Al6PdCa (P4/mmm), under biaxial strain of -1.6% in the (001) plane
functional: r2SCAN
D(E) averaged from about 0.2 eV below to about 0.2 eV above E_F: 0.276 states/eV per atom
average in-plane stress (tensile positive): -1.612 GPa

Cd2CaCs2S4 (C2/m), uniaxial [100] strain of +1.2%
functional: r2SCAN
total energy per atom referenced to zero strain: 0.513 meV atom⁻¹
σ (uniaxial, tension positive): 0.463 GPa

HgAgCuSiSeTe3 (P1)
functional: PET-OMAD-S (machine-learned potential)
arithmetic mean of the Voigt and Reuss shear moduli: 16.38 GPa
modulus of elasticity (Hill average): 44.21 GPa
Poisson's ratio (Voigt–Reuss–Hill average): 0.349
longitudinal wave speed c_L in a polycrystal: 3.299 km s⁻¹
aggregate shear-wave velocity V_S: 1.588 km s⁻¹
θ_D from the mean sound velocity: 176.0 K

Ag3ScLuLa (I4/mmm)
functional: PBEsol
lowest zone-centre optic mode frequency (negative when imaginary): 28.51 cm-1

Zn2CdSe2Te (Cmc21)
functional: r2SCAN
lowest zone-centre optic mode frequency (negative when imaginary): 40.76 cm-1
κ_l,avg (300 K): 5.515 W/mK
Tr(κ_L)/3 at 300 K with zero isotopic mass variance: 5.629 W/mK

Zn2CdSe3 (Cc)
functional: LDA
remark: doubtful: it includes the strain energy of another functional's geometry
formation energy per atom: -0.6 eV atom⁻¹

LaMgGe2 (P4/mmm)
functional: MACE-MPA-0 (machine-learned potential)
arithmetic mean of the Voigt and Reuss shear moduli: 33.66 GPa
modulus of elasticity (Hill average): 83.58 GPa
stiffness matrix element C11: 80.66 GPa
stiffness matrix element C12: 32.07 GPa
stiffness matrix element C13: 39.02 GPa
stiffness matrix element C33: 111.1 GPa

GaAlCr6N2 (Fm-3m)
functional: PET-OMat-S (machine-learned potential)
formation energy per atom: -0.3 eV atom⁻¹

ZrHfCa2P4 (P2/m)
functional: r2SCAN
D(E) averaged from about 0.2 eV below to about 0.2 eV above E_F: 0.103 states/eV per atom
arithmetic mean of the Voigt and Reuss shear moduli: 60.42 GPa
modulus of elasticity (Hill average): 147.1 GPa
Poisson's ratio (Voigt–Reuss–Hill average): 0.217
longitudinal wave speed c_L in a polycrystal: 5.993 km s⁻¹
aggregate shear-wave velocity V_S: 3.602 km s⁻¹

RbAsS2 (Cc), under biaxial strain of -1% in the (010) plane
functional: r2SCAN
calculated minimum direct band gap: 2.264 eV

GaAuHf4 (I422)
functional: r2SCAN
out-of-plane (c-axis) ρλ product: 7.898 10⁻¹⁶ Ω m²

Ta2Ba2O7 (Imma), +3.6% [001]/[010] shear strain
functional: r2SCAN+D3(BJ)-ATM
remark: without LO-TO splitting
highest Γ-point phonon frequency: 871 cm-1